Cs2ZrAs2O6 in P-3m1 by r2SCAN -> quadrupole coupling size (Zr) 2.76 MHz, highest NQR line (Zr) 0.828 MHz, field gradient Vzz (As) -25.2 ×10²¹ V/m², field gradient's asymmetry (As) 0.00, quadrupole coupling size (As) 189 MHz, highest NQR line (As) 94.7 MHz
hexagonal Ti2GeN in P6_3/mmc by r2SCAN -> quadrupole coupling size (Ge) 92.1 MHz, highest NQR line (Ge) 15.3 MHz, field gradient Vzz (N) 0.14 ×10²¹ V/m², field gradient's asymmetry (N) 0.00, quadrupole coupling size (N) 0.068 MHz, highest NQR line (N) 0.051 MHz
tetragonal ordered Mg0.5Zn0.5Te in P-4m2 by r²SCAN+rVV10 -> quadrupole coupling size (Zn) 1.87 MHz, highest NQR line (Zn) 0.562 MHz, field gradient Vzz (Te) -13.7 ×10²¹ V/m², field gradient's asymmetry (Te) 0.88
LaFeCoGe2 in I-4m2 by r2SCAN -> quadrupole coupling size (Ge) 48.8 MHz, highest NQR line (Ge) 8.07 MHz
ScZr3Pd4 in I4/mmm by r2SCAN -> quadrupole coupling size (Pd) 21.8 MHz, highest NQR line (Pd) 6.24 MHz
orthorhombic C4H16Cl6N2Ti in Pnnm by r²SCAN+rVV10 -> quadrupole coupling size (Ti) 0.947 MHz, highest NQR line (Ti) 0.195 MHz
tetragonal In2CuNaSe4 in I-4 by r²SCAN+rVV10 -> quadrupole coupling size (Cu) 9.95 MHz, highest NQR line (Cu) 4.98 MHz, field gradient Vzz (Se) -24.6 ×10²¹ V/m², field gradient's asymmetry (Se) 0.45
rhombohedral Ga2Ag15Ba2 in R-3m by r2SCAN -> quadrupole coupling size (Ga) 45.3 MHz, highest NQR line (Ga) 22.6 MHz
tetragonal CuPt3La2Si4 in P-4m2 by r2SCAN -> quadrupole coupling size (Cu) 3.66 MHz, highest NQR line (Cu) 1.83 MHz
tetragonal BiRuSc2 in P4/mmm by r2SCAN -> quadrupole coupling size (Ru) 94.2 MHz, highest NQR line (Ru) 28.3 MHz, field gradient Vzz (Bi) -30.4 ×10²¹ V/m², field gradient's asymmetry (Bi) 0.00, quadrupole coupling size (Bi) 310 MHz, highest NQR line (Bi) 51.7 MHz
orthorhombic AlZrHf6 in Amm2 by r2SCAN -> quadrupole coupling size (Al) 2.65 MHz, highest NQR line (Al) 0.790 MHz
vendidaite (Al2(SO4)(OH)3Cl·6H2O) by r²SCAN+rVV10 -> quadrupole coupling size (S) 0.794 MHz, highest NQR line (S) 0.440 MHz, field gradient Vzz (Cl) -1.09 ×10²¹ V/m², field gradient's asymmetry (Cl) 0.09, quadrupole coupling size (Cl) 2.16 MHz, highest NQR line (Cl) 1.08 MHz
NaFe2(HPO4)(PO4) in P-1 by r²SCAN+U -> quadrupole coupling size (H) 0.175 MHz, highest NQR line (H) 0.138 MHz
tetragonal CuZrMg2 in P4mm by r2SCAN -> quadrupole coupling size (Cu) 2.76 MHz, highest NQR line (Cu) 1.38 MHz
hexagonal Ga3CoNb2 in P6_3/mmc by r2SCAN -> quadrupole coupling size (Co) 19.2 MHz, highest NQR line (Co) 4.12 MHz, field gradient Vzz (Ga) -5.95 ×10²¹ V/m², field gradient's asymmetry (Ga) 0.48, quadrupole coupling size (Ga) 24.6 MHz, highest NQR line (Ga) 12.8 MHz
tetragonal Cu2Mg6La in P4/mmm by r2SCAN -> quadrupole coupling size (Cu) 10.2 MHz, highest NQR line (Cu) 5.12 MHz
monoclinic Mo3HfCs2O12 in C2/c by r2SCAN -> quadrupole coupling size (Hf) 646 MHz, highest NQR line (Hf) 125 MHz
orthorhombic Pd2Ir3La2B4 in Fmmm by r2SCAN -> quadrupole coupling size (Pd) 83.9 MHz, highest NQR line (Pd) 22.5 MHz, field gradient Vzz (B) 1.11 ×10²¹ V/m², field gradient's asymmetry (B) 0.60, quadrupole coupling size (B) 1.09 MHz, highest NQR line (B) 0.574 MHz
Ta2VMn in P4/mmm by r2SCAN -> quadrupole coupling size (V) 1.11 MHz, highest NQR line (V) 0.237 MHz, field gradient Vzz (Mn) 1.26 ×10²¹ V/m², field gradient's asymmetry (Mn) 0.00, quadrupole coupling size (Mn) 10.1 MHz, highest NQR line (Mn) 3.02 MHz
tetragonal Ga2Cu2Sr in I4/mmm by r2SCAN -> quadrupole coupling size (Cu) 5.98 MHz, highest NQR line (Cu) 2.99 MHz, field gradient Vzz (Ga) -3.37 ×10²¹ V/m², field gradient's asymmetry (Ga) 0.00, quadrupole coupling size (Ga) 13.9 MHz, highest NQR line (Ga) 6.96 MHz
rhombohedral BaRuB2O6 in R-3 by r2SCAN -> quadrupole coupling size (Ru) 234 MHz, highest NQR line (Ru) 70.2 MHz, field gradient Vzz (B) 2.67 ×10²¹ V/m², field gradient's asymmetry (B) 0.00, quadrupole coupling size (B) 2.62 MHz, highest NQR line (B) 1.31 MHz
Rb2CuFeCl6 in Fm-3m by r²SCAN+U -> quadrupole coupling size (Cl) 32.0 MHz, highest NQR line (Cl) 16.0 MHz
hexagonal MoNbSi in P-62m by r2SCAN -> quadrupole coupling size (Mo) 2.29 MHz, highest NQR line (Mo) 0.609 MHz
trigonal Mn3La2CaO9 in P-3c1 by r²SCAN+U -> quadrupole coupling size (La) 29.2 MHz, highest NQR line (La) 6.26 MHz